First-principles data

formula; system; theory; remark; isotropic component of the ⁹¹Zr hyperfine tensor [MHz]
m-ZrO2; V(O)–V(O) center, charge -1, spin 1/2, on the O site with 4 Zr at a mean 2.21 Å and the O site with 4 Zr at a mean 2.21 Å, about Ci symmetry, nucleus: Zr with 7 O at 2.05 to 2.28 Å, 4.07 Å from the atom with the most spin, mean of 2 alike; HSE; "hardly checked against measurements for such a metal; much of the isotropic part may be the PAW potential's error; the isotropic part is numerically unsure by about 3 MHz; the orbital term is left out, and may be large; the isotropic part lacks core polarization"; -2.45